DFT results

a-InGaZnO4 model prepared by cooling at 270 K/ps, O atom (bonded to 2 In and 1 Ga; 3.93 Å from the defect) at an O vacancy holding one H (charge +1; as H on metal; the missing O was bonded to 1 In and 3 Zn; nearest metals Zn at 1.9 Å, Zn at 1.9 Å, Zn at 2.3 Å, In at 2.4 Å and Ga at 3.6 Å) by r2SCAN (remark: not checked against measurements; a learned potential made the glass; without the cell's charged background, about 0.2 eV higher per unit of positive charge; with the core hole its sign may differ) -> initial-state O 1s binding-energy shift (relative to its element's mean in the defect-free film) 0.16 eV, initial-state O 1s binding-energy shift (relative to the same atom without the defect) 0.02 eV